First-principles data

Task: estimate the HSE06 hybrid DFT result for Na3As-type sodium antimonide.
Answer: calculated least direct gap 1.04 eV
When Na3Sb (P63/mmc) is measured, the band gap is 1.1 eV (α).